Calculated properties

PBEsol on r2SCAN+rVV10 geometries predicts that Ruddlesden-Popper Sr4Ti3O10 with 2 Pb for Sr in 2 formula units (lowest arrangement found, stress-free, space group P-1, the ideal Ruddlesden-Popper cell's axes a ≤ b) (remark: not checked against measurements) has a mean Z*aa(Ti) of 7.11 e, a mean Born effective charge Z*bb of Ti of 6.70 e, a Born effective charge along c averaged over all Ti ions of 6.45 e, a mean Z*aa(O) of -3.22 e, a mean Born effective charge Z*bb of O of -3.10 e and a Born effective charge along c averaged over all O ions of -3.09 e.
PBEsol on r2SCAN+rVV10 geometries gives a (100) superlattice of rutile TiO2 and HfO2 (7 and 1 cation planes in turn, stress-free, space group P2/m, the ideal rutile cell's axes) (remark: not checked against measurements; the rutile cell can't hold a distortion that may lower it) a mean Z*aa(Ti) of 6.05 e, a mean Born effective charge Z*bb of Ti of 6.29 e, a Born effective charge along c averaged over all Ti ions of 7.64 e, a mean Z*aa(Hf) of 7.32 e, a mean Born effective charge Z*bb of Hf of 5.92 e and a Born effective charge along c averaged over all Hf ions of 6.10 e.